Computed values

Q: What does SevenNet-0 (machine-learned potential) give for ordered InP0.5As0.5 [P3m1] ((0001) biaxial strain, ε = +1.2%) (remark: without LO-TO splitting)?
A: The highest-frequency Γ mode without LO–TO splitting is 303 cm^-1.

Q: What does DFT (PBEsol) give for Ir2Si [Fm-3m]?
A: The formation energy is -0.5 eV/atom.

Task: estimate the BEEF-vdW result for Hf2WTiSi4 [Pmm2] (on the lattice of Nb2WTiSi4).
Answer: theoretical band gap 0.0 eV

Task: estimate the rMS-RPBEl result for LuRu2 [Fd-3m].
Answer: formation energy -0.3 eV/atom

Q: What does rev-vdW-DF2 give for HfRhCuSi2 [I-4m2]?
A: The volume is 15 Å3/atom.

Task: estimate the hybrid DFT (HSE06) result for B3N2As [I-4m2] (under uniaxial strain of -1.2% in the [001] direction).
Answer: theoretical minimum direct band gap 2.018 eV

Q: What does rSCAN give for Pb2TeBrCl [C2/m] (remark: doubtful: it includes the strain energy of another functional's geometry)?
A: The ΔE_mix vs. R-3m Pb2TeBr2 and R-3m Pb2TeCl2 is 0.857 meV atom⁻¹.

Q: What does DFT (PBEsol) give for W3Fe5 [P4/mmm] (under an applied pressure of 3 GPa)?
A: The theoretical band gap is 0.0 eV.

Q: What does MACE-MPA-0 (machine-learned potential) give for Sr3Sc2Ag2O5Se2 [I4/mmm]?
A: The VRH shear modulus G is 41.46 GPa, the Hill-averaged Young's modulus is 105.6 GPa, the elastic modulus C11 is 147.1 GPa, the elastic modulus C12 is 75.84 GPa, the elastic modulus C13 is 45.61 GPa and the elastic modulus C33 is 97.64 GPa.

Task: estimate the DFT (r2SCAN) result for Pb6ZnSe7 [I4/mmm] (remark: doubtful).
Answer: hole effective mass (harmonic mean over directions) 0.265 mₑ

Q: What does DFT (r2SCAN) give for Ca6ZrSe8 [Fm-3m] (-2.25% biaxial strain parallel to (001), zero out-of-plane strain) (remark: without LO-TO splitting)?
A: The highest-frequency Γ mode without LO–TO splitting is 277 cm^-1.

Q: What does SevenNet-0+D3(BJ) (machine-learned potential) give for RbAlSbH [P3m1]?
A: The VRH shear modulus G is 11.54 GPa, the Hill-averaged Young's modulus is 30.45 GPa, the elastic modulus C11 is 47.56 GPa, the elastic modulus C12 is 20.59 GPa, the elastic modulus C13 is 20.00 GPa and the elastic modulus C33 is 37.94 GPa.